Calculations on FeSbO2F2 (space group C2/c) with r²SCAN+U yield a density of 5.17 g cm⁻³ and an energy relative to the most stable decomposition products of -3 meV per atom.

Calculations on V2H (space group I-42d) with r2SCAN meta-GGA yield an E_form of -0.2 eV per atom.